Calculated properties

At the scalar-relativistic LDA level, a free pair of neutral chlorine and gallium atoms (lowest electronic state found, relative to the separate atoms) (remark: not checked against measurements) shows an energy relative to the separated atoms at R = 1.8 Å of -3.940 eV and an energy relative to the separated atoms at R = 2 Å of -5.281 eV.
At the scalar-relativistic CCSD(T) level, a free pair of neutral magnesium and xenon atoms (lowest electronic state found, relative to the separate atoms) (remark: not checked against measurements) shows an energy relative to the separated atoms at R = 3 Å of 0.452 eV, an energy relative to the separated atoms at R = 3.25 Å of 0.252 eV, an energy relative to the separated atoms at R = 3.5 Å of 0.137 eV, an energy relative to the separated atoms at R = 3.75 Å of 0.071 eV and an energy relative to the separated atoms at R = 4 Å of 0.036 eV.